| crystal | symmetry | system | functional | remark | result |
|---|---|---|---|---|---|
| AlIn8As9 | Cm | intermediate pair | r2SCAN+D4 | - | defect pairing energy (negative when pairing is favourable) -0.053 eV |
| ThNiPb | F-43m | (110) surface plane, 13.9 Å slab | LDA | doubtful: it includes the strain energy of another functional's geometry | γ_surf 1.50 J/m2 |
| TiTa | P4/nmm | - | r²SCAN | - | average volume per atom 17.6 Å^3/atom |
| PtSe2Br2 | C2/m | ultrathin sheet, thickness 1 layer | r2SCAN+rVV10 | - | IP 6.23 eV |
| CaMn2Bi2 | P2_1/m | (010) surface plane, 4.0 Å slab | LDA | not the ground state | electronic DOS in a window of about ±0.2 eV centered on the Fermi energy 0.977 states/eV per atom; spin polarization near EF -6.90 %; highest spin moment of any atom 4.337 μB |
| MnAl | P4/mmm | Au_Al, 1 out of 16 | PBEsol | - | substitutional energy 0.82 eV |
| Pb4Sn3S4Se3 | Cm | As_Se (site 1 of 3), 1 out of 9 | r²SCAN | doubtful: it includes the strain energy of another functional's geometry | substitutional energy 1.34 eV |
| Zr4GaGe7 | C2 | Pb substituting for Ga, 1 in 4 | r2SCAN+rVV10 | - | electronic DOS in a window of about ±0.4 eV centered on the Fermi energy 0.219 states/eV per atom |